We ran PBEsol+DMFT on an As-for-Fe substitution (AsFe) in orthorhombic FeAl6 in Cmcm, no. 63 (1 in every 4 substituted) and found that its largest long-lived d-shell local moment in the paramagnetic state is 0.181 Bohr magnetons and its largest instantaneous d-shell moment m_inst is 1.651 Bohr magnetons.

We ran PBEsol+DMFT on tetragonal NiAlS2 in I-42d, no. 122 and found that its largest long-lived d-shell local moment in the paramagnetic state is 0.927 Bohr magnetons and its largest instantaneous d-shell moment m_inst is 1.038 Bohr magnetons.

We ran PBEsol+DMFT on Mn substituting for Ni (next to 4 In and 8 Ni) in Ni6InSb in P4/mmm (1 in 24) and found that its largest long-lived d-shell local moment in the paramagnetic state is 3.521 Bohr magnetons and its largest instantaneous d-shell moment m_inst is 3.673 Bohr magnetons.

We ran PBEsol+DMFT on a neutral vacant O site (VO) (4-fold site) in rhombohedral SrNi2As2O8 in R-3, no. 148 (supercell size: 52 atoms) and found that its largest long-lived d-shell local moment in the paramagnetic state is 1.878 Bohr magnetons and its largest instantaneous d-shell moment m_inst is 1.912 Bohr magnetons.